DFT results

Pd₃AuInSn in #156 was studied in MACE-MPA-0 (machine-learned potential), where its minimum optical phonon frequency ω_min at the Γ point (imaginary modes negative) equals 56.40 1/cm.

Within HSE06@PBE, Mg3ZnO4 in Pm-3m is found to have a computed E_gap of 4.00 eV.

Li₆O₂ClBr in #123 ([001] axis strained uniaxially by +2.4%) was studied in GGA-PBE, where its a equals 3.911 Å, its unit cell dimension c equals 8.065 Å, its D_calc equals 2.543 g/cm^3, its mean NN distance equals 2.130 Å, its minimum first-shell distance around Li equals 1.956 Å and its longest Li bond length in the first coordination shell equals 2.062 Å.

Within GGA-PBEsol, YB₆ in #221 (with the lattice vectors of LaB₆) (remark: without LO-TO splitting) is found to have a highest Γ-point phonon frequency of 1292 1/cm.

Within GGA-PBEsol, WMo5N6 in C2/m (+2% uniaxial strain along [010], other dimensions held) is found to have a computed E_gap of 0.00 eV.

CsCl-type LiAu in #221 (applied [001]–[110] shear of +2.4%) was studied in GGA-PBEsol, where its density of states within about 0.2 eV of the Fermi energy equals 0.243 states/eV per atom, its mean magnitude of the group velocity on the Fermi surface equals 11.14 10⁵ m/s, its strain energy E_s equals 1.323 meV per atom and its shear component of the stress tensor equals 1.210 GPa.

Within GGA-PBEsol, YLi₂B₂C in #139 is found to have a compression modulus of 82 GPa.

Within GGA-PBE, VHfS4 in P2/m is found to have a density of states within about 0.2 eV of the Fermi energy of 0.437 states/eV per atom, a spin polarization near the Fermi level of 89.64 % and a max. atomic spin moment m_s of 1.323 μB.

Within r²SCAN, HfZrO₄ in #115 (+1.6% [110] uniaxial strain, lateral dimensions fixed) (remark: doubtful) is found to have a hole eff. mass (directional harmonic avg.) of 1.543 mₑ.

Within GGA-PBE, InI in Pm-3m is found to have a compression modulus of 18 GPa.

Mg₃Ag₂S₄ in #215 was studied in GGA-PBEsol, where its compression modulus equals 58 GPa.

CaMgS₂ in #227 was studied in LDA, where its hole eff. mass (directional harmonic avg.) equals 0.499 mₑ.

Within r²SCAN, a sheet of W₂SSe₃ (uniaxial ΔL/L_0 = +1.6% along the in-plane direction orthogonal to a shortest lattice vector) is found to have a hole eff. mass (directional harmonic avg.) of 0.410 mₑ, a strain energy E_s of 3.013 meV per atom and a uniaxial stress as force per unit width (positive for tension) of 1.964 N/m.

Within LDA, PtPd2NiSi4 in Pm is found to have an atomic volume of 13.7 Å^3/atom.

Within GW (G₀W₀@PBE), marcasite-type RuP2 in Pnnm (+2% uniaxial strain along [100]) is found to have a computed E_gap of 0.82 eV. When unstrained RuP2 (Pnnm) is measured, the optical gap is 1.0 eV (298 K, approximate, sintered sample, diffuse reflectance).

Hg₂Co₂OF₆ in #141 was studied in PBE+U, where its max. atomic spin moment m_s equals 2.790 μB.

In₅AlP₆ in #156 was studied in PET-OMat-S (machine-learned potential) (remark: without LO-TO splitting), where its highest Γ-point phonon frequency equals 423 1/cm.

Within SevenNet-0 (machine-learned potential), Ag₂YAuCl₆ in #225 is found to have an atomic volume of 29.2 Å^3/atom.

Cs₃ZnCl₅ in #140 ([110] axis strained uniaxially by +3%) was studied in GGA-PBE (remark: doubtful), where its hole eff. mass (directional harmonic avg.) equals 2.275 mₑ.

FeCoPdNi in Pmmm was studied in SevenNet-0 (machine-learned potential) (remark: without LO-TO splitting), where its highest Γ-point phonon frequency equals 224 1/cm.

Within LDA, Pb₂AlTaO₆ in #123 is found to have a compression modulus of 204 GPa.

Within PBE0@PBE, Pb₄Zn₂SeTe₅ in #6 is found to have a computed E_gap of 1.60 eV.

Within GGA-PBE, HfZrCN in P21/m (+3.38% shear strain between [100] and [010]) is found to have a density of states within about 0.2 eV of the Fermi energy of 0.254 states/eV per atom.

LaBN₂ in #2 ((010) biaxial strain, ε = +1.5%) was studied in GGA-PBEsol, where its computed direct gap E_g,dir equals 2.286 eV.